Calculated properties

[LC-ωPBE-D3(BJ)/SMD//B3LYP-D4] reaction of H3O⁺(aq) with the InP model cluster InCl2(H2O)-PH2 that hydrolyzes the In–P bond, hydrolysis reaction, 3 additional explicit waters, etchant concentration 1 mol/L (remark: this method missed its lab check; includes the metal's uptake of water; the metal may hold too few waters): Gibbs energy change ΔG for forming the prereaction complex from the separated reactants at 25 °C = 28.1 kJ/mol, Gibbs free energy of the first transition state (H transfer) relative to the separated reactants at 25 °C = 62.6 kJ/mol, ΔG of INT relative to isolated reactants at 25 °C (bond uncleaved, no new non-water ligand on the metal) = -4.4 kJ/mol, Gibbs free energy of TS2 (In–P bond cleavage) relative to the separated reactants at 25 °C = 15.7 kJ/mol, Gibbs free energy of the product complex relative to the separated reactants at 25 °C = 5.6 kJ/mol
[a collision-limit estimate on CCSD(T)//PBE0-D3(BJ)] gas-phase reaction NbCl4(OH) → NbCl4 + OH (remark: not checked against measurements): upper limit of log10 k∞ (k∞ in s⁻¹) at 200 °C = -19.9, upper limit of log10 k∞ (k∞ in s⁻¹) at 300 °C = -13.4, upper limit of log10 k∞ (k∞ in s⁻¹) at 400 °C = -8.8
[DD-RSH-CAM] cubic AlAs, F interstitial defect: shortest F–Al bond length, q = +1 = 1.71 Å, shortest F–Al bond length, q = -1 = 2.05 Å
[CCSD(T)//ωB97X-D3(BJ)] gaseous SiOF, name: fluorooxosilicon: adiabatic ionization potential = 10.01 eV
[transition-state theory on HSE06-D3(BJ)//r2SCAN+rVV10] α-AlF3, (11-20) surface, ligand transfer F* + Al(CH3)3 → CH3* + AlF(CH3)2, which hands CH3 to a top Al atom (originally bonded to 5 F), 1.39 nm^2 surface supercell (remark: r2SCAN+rVV10 missed its lab check on barriers; a higher saddle may lie on the way; the products lie above the transition state): base-10 logarithm of the forward rate constant in s⁻¹ at 150 °C, with the adsorbed state as the initial state = 10.1, base-10 logarithm of the forward rate constant in s⁻¹ at 250 °C, with the adsorbed state as the initial state = 10.7, base-10 logarithm of the forward rate constant in s⁻¹ at 350 °C, with the adsorbed state as the initial state = 11.1
[ωB97M-V//ωB97X-D3(BJ)] gas-phase dissociation AlMe2Cl⁺ → AlMeCl + CH3⁺ (remark: not checked against measurements): dissociation energy at 0 K = 3.86 eV
[DD-r2SCAN] monoclinic HfO2 in P21/c, Se on O's site, on the O site with 3 Hf neighbours at a mean 2.08 Å, net spin 0 μB at charge 0 and 1 μB at charge -1 (remark: from an extrapolated curve; such barriers missed their lab check, and real ones can be far lower): classical activation energy for electron capture at charge 0, from the CC diagram = 0.01 eV, Eb (Marcus), electron capture, q = 0 = 0.03 eV
[RPBE] HCl on unpassivated, bare Pt(111), coverage 0.94 per nm², reacted: split into Cl (on Pt) and H (on Pt), 1 Cl-H bond opened (remark: the same calculation in r2SCAN+rVV10 missed its lab check; other products may be lower): reactive chemisorption energy, gas-phase reference (negative = exothermic) = -0.42 eV